crystal & symmetry & method & result \\
\hline
Ti2MoPt & P4/mmm & EAM (force field) & shear modulus (Hill average) 59.09 GPa; Young's modulus (Hill average) 159.0 GPa; elastic constant C11 217.3 GPa; elastic constant C12 145.6 GPa; elastic constant C13 152.6 GPa; elastic constant C33 208.4 GPa \\
LiICl2 & P6_3/mmc & PET-OMAD-S (machine-learned potential) & volume 26 Å³/atom \\